Calculated properties

LDA gives perovskite-type SrZrO3 with 2 Sc on the Zr sublattice and 1 vacancy on the O sublattice per 8 formula units (lowest arrangement found, stress-free, space group Pm, pseudocubic axes a ≤ b ≤ c) (remark: the same calculation in r2SCAN+rVV10 missed its lab check) a soft phonon frequency for polarization along a of 118 cm^-1, a wavenumber of the soft transverse optical phonon polarised along b of 239 cm^-1, an ω_soft (E ∥ c) of 221 cm^-1, a proportion of the ionic dielectric response along a arising from the soft phonon of 0.12, a b-axis soft-mode contribution normalized to the b-axis ionic dielectric constant of 0.15 and a Δε_soft/ε_ion along c of 0.15.
r2SCAN+rVV10 predicts that In/F co-doped BaTiO3 perovskite (1 In replacing Ti and 1 F replacing O per 8 f.u.) (lowest arrangement found, stress-free, space group P1, pseudocubic axes a ≤ b ≤ c) (remark: this method missed its lab check; the cell is polar, so this may be a frozen ferroelectric's response) has a soft phonon frequency for polarization along a of 218 cm^-1, a wavenumber of the soft transverse optical phonon polarised along b of 167 cm^-1, an ω_soft (E ∥ c) of 163 cm^-1, a proportion of the ionic dielectric response along a arising from the soft phonon of 0.51, a b-axis soft-mode contribution normalized to the b-axis ionic dielectric constant of 0.16 and a Δε_soft/ε_ion along c of 0.15.